Simulation summary

| formula | space group | functional | volume per atom [A^3/atom] |
|---|---|---|---|
| Ga1 Na1 Se2 | I-42d | DFT-r2SCAN | 26.4 |